First-principles data

Q: What does GGA-PBEsol give for Pca2₁ ZrO2 with 6.25% Sn on the cation sites ((111) film, +2% biaxial strain, Zr30Sn2O64 SQS cell, single domain, axis 1 = long axis, axis 3 ∥ P (fluorite reference)) (remark: not checked against measurements)?
A: The elastic constant C11 is 246 GPa, the elastic constant C22 is 345 GPa, the elastic constant C33 is 345 GPa, the elastic constant C23 is 106 GPa, the elastic constant C13 is 60 GPa and the elastic constant C12 is 85 GPa.

Q: What does RPBE//rev-vdW-DF2 give for dissociation of adsorbed WO2Cl2 into WOCl2* and O* on Si-terminated WSi2(112) (tetragonal phase) bearing 4.0 N(CH3)2 per nm² (cell cross-section 1.24 nm^2) (remark: the surface itself rearranges; the layer rearranges into a higher form than its reference, and a lower one may exist; any barrier to entering the layer is left out)?
A: The ETS − E(gas-phase reactant) is 2.24 eV.

Q: What does r2SCAN meta-GGA give for an O atom (bonded to 3 Zn; to 1 In and 3 Zn without the defect; 2.67 Å from the defect) at interstitial H (charge -1; as a hydroxyl; nearest metals Zn at 2.5 Å, Zn at 2.5 Å, In at 2.7 Å, Zn at 2.7 Å and Zn at 2.8 Å) in a-InGaZnO (In:Ga:Zn = 1:1:4) (remark: such values missed their lab check; a learned potential made the glass; metals trap two of the electrons, and in HSE06 such forms are almost never as stable as charge +1; includes a lasting rearrangement of the glass)?
A: The ¹⁷O quadrupole coupling C_Q (eQV_zz/h) is 3.14 MHz and the electric field gradient asymmetry parameter is 0.40.

Q: What does rev-vdW-DF2 give for the band of the Zn-O stretch of O bonded to Ga, In and Zn (mixed with the In-O stretch of O bonded to Ga, In and Zn; skeletal bend at Ga bonded to five O; one mode per cell) at the reacting site before the step O-H* + O-ZnEt* → (O)2Zn* + C2H6 (earlier: ZnEt2 binds at O-H and loses Et as C2H6) on amorphous InGaZnO4 slab bearing 6.9 OH per square nanometer of surface (supercell cross-section 1.2 nm²) (remark: such values missed their lab check in r2SCAN+rVV10; one small patch, and a learned potential made the glass)?
A: The harmonic frequency is 673 cm-1.

Q: What does r2SCAN-D4//rev-vdW-DF2 give for solid Zr(C15H39N4Si3)(Me) (C15H39N4Si3 has SMILES C[Si](C)(C)[N-]CCN(CC[N-][Si](C)(C)C)CC[N-][Si](C)(C)C) (molecular crystal, space group Pbca, 8 formula units per primitive cell) (remark: the same calculation in rev-vdW-DF2 missed its lab check on differences between like compounds)?
A: The static sublimation energy without vibrational contributions is 106.2 kJ mol⁻¹, the heat of sublimation at 298 K (approximated as static energy − 2RT) is 101.3 kJ mol⁻¹ and the dispersion component (D4) of the static energy of sublimation is 81.2 kJ mol⁻¹.

Q: What does GGA-PBEsol give for the band of the C-H stretch of CH2 bonded to C and two Ru (the higher in wavenumber of 2 such; one mode per cell) at the reacting site after the step ZnEt2 → ZnEt* + Et* on Ru(0001), with a quarter layer of O in hcp hollows (2×2) (supercell cross-section 1.0 nm²) (remark: the product may have lower forms)?
A: The mean bond length ⟨r⟩ of the stretching bonds is 1.107 angstrom.

Task: estimate the r2SCAN+rVV10 result for an I atom (bonded to Al; accepting an H bond from O; one of 3 alike) of intact adsorbed AlI3 on α-cristobalite SiO2(101) slab with single (Q3) silanols at a coverage of 4.9 nm⁻² (at a coverage of 0.61/nm²).
Answer: length of the I–Al bond 2.50 angstrom, H···A hydrogen-bond length (accepted from O) 2.88 angstrom and height h above the top non-H atom of the adsorbate-free slab 1.9 angstrom

Task: estimate the HSE06 ΔSCF result for an As atom (bonded to 1 Al at 2.33 Å and 2 Ga at 2.38 to 2.41 Å; 3.8 Å from the defect's centre; 1.1 Å into the GaAs from the interface) at an As dangling bond (backed by two Ga) (charge -1; 0.5 Å into the GaAs from the interface) in a stack of Al2O3 on GaAs(001) with As termination (remark: atoms' shifts narrowly missed their lab check; one small model of the interface).
Answer: As 3d core-level shift relative to the mean binding energy inside defect-free GaAs -1.03 eV